compound  space group  case  theory  remark  result  experiment
CdCl₂  -  In atom occupying a Cd lattice site in a sheet, with 25% indium  DFT (r2SCAN)  doubtful  electron affinity 5.06 eV  -
SiC  R-3m  (11-20) surface, 9.3 Å film  DFT (LDA)  doubtful: it includes the strain energy of another functional's geometry  surface energy 2.70 J/m²  SiC (hexagonal, P63mc): mean surface energy = 3 J/m²
Ca₂N  -  slab model of the (11-20) surface, roughly 9 angstroms thick  DFT-PBEsol  -  calculated band gap 0.00 eV  -
ClI₂K₃  P-3m1, trigonal  S atom occupying an I lattice site, 1 in every 8 substituted  DFT-PBEsol  -  net spin moment of the cell 1 μB; largest spin moment on one atom 0.743 μB  -
AsGa₃PSb(11-20) slab  P3m1, trigonal  4.1 Å slab  PBEsol+D3  -  ionization potential 5.11 eV  -
As₂BaPd₂  P2/m, monoclinic  neutral vacant Pd site, 30-atom cell, μi = μi(pure element)  DFT-PBEsol  -  formation energy 0.90 eV  -
Al₄CuRu  P4/mmm, tetragonal  neutral Ru-on-Cu antisite defect, 24-site supercell  DFT-PBEsol  -  mean outward shift of the defect site's first shell of neighbours -0.001 Å; largest shift of a host atom 0.112 Å  -
M'-LuTaO4  P2/c  (010) surface, 10.8 Å film  DFT-PBE  -  ionization potential 7.50 eV  -
hexagonal La₂O₃(0001) slab  P-3m1, trigonal  12.4 Å slab  revPBE  -  electron affinity 1.43 eV  La2O3 (P-3m1): electron affinity = 1.9 eV
γ-TiCu  P4/nmm  (100) surface, 4.7 Å film  DFT-PBEsol  -  density of states within about 0.2 eV of the Fermi level 1.144 states/eV per atom  -
C₄SiTa₃  P-43m, cubic  neutral vacant Si site, 32-atom cell, μi = μi(pure element)  DFT-PBEsol  -  formation energy 2.27 eV  -
MgZn  P6₃/mmc, hexagonal  neutral vacant Zn site, 36-atom simulation cell, Zn-rich chemical potentials  RPBE  doubtful: it includes the strain energy of another functional's geometry  formation energy 0.32 eV  -
NiAs-type CuSn(10-10) slab  -  10.7 Å slab  DFT (LDA)  -  work function 4.65 eV  -
Cl₅Pa  C2/c, monoclinic  Hf atom occupying a Pa lattice site, with 25% hafnium  rVV10  -  net spin moment of the cell 1 μB; largest spin moment on one atom 0.354 μB  -
Cd₂Te₃Zn(1 0 0) slab  Imm2, orthorhombic  4.5 Å slab  DFT-PBE  -  ionization potential 5.31 eV  -
ZrTiSi4  Amm2  (010) surface, 3.6 Å film  DFT (LDA)  -  work function 4.52 eV  -
Br₆MgSn₂(10-10) slab  P-31m, trigonal  12.2 Å slab  PET-OMAD-S (machine-learned potential)  -  surface energy 0.17 J/m²  -
Al₄S₂SeTe  P3m1, trigonal  P atom occupying a S lattice site (site 1 of 2), 1 in every 8 substituted  r2SCAN0  -  calculated widest gap near the Fermi level 1.167 eV; calculated gap between filled and empty levels 0.353 eV; largest spin moment on one atom 0.231 μB  -
ScInAlGaO6  R3  -  DFT (r2SCAN)  -  mean electron effective mass 0.36 electron masses  -
Ba₃O₇SnZr  I4mm, tetragonal  neutral vacant Ba site (site 1 of 3), 24-atom cell, μi = μi(pure element)  SevenNet-0 (machine-learned potential)  -  formation energy 7.70 eV  -
Cd₃Hg₂S₅  R3m, rhombohedral  neutral S-on-Hg antisite defect (site 1 of 2), 30-atom cell, μi = μi(pure element)  DFT (LDA)  doubtful: it includes the strain energy of another functional's geometry  formation energy 2.00 eV  -
NbP(1 1 0) slab  I4₁md, tetragonal  12.9 Å slab  DFT-PBEsol  -  surface energy 2.52 J/m²  -
CrMn₂O₆  -  two-dimensional crystal  hybrid DFT (HSE06)  -  electron affinity 7.22 eV  -
As₂Se₃  C2/m, monoclinic  two-dimensional crystal, number of layers: 2  PET-OMAD-S+D3(BJ) (machine-learned potential)  -  cleavage energy 0.84 J/m²  -